Simulation summary

TiMn2Ba3O9 [P63/mmc] by DFT-HSE06 => calculated min. direct gap 3.56 eV
Zn3Au4Mn2 [C2/m] by DFT-r2SCAN => mean Mn Bader volume 11.5 Å³, mean Au Bader volume 20.6 Å³, mean Zn Bader volume 12.5 Å³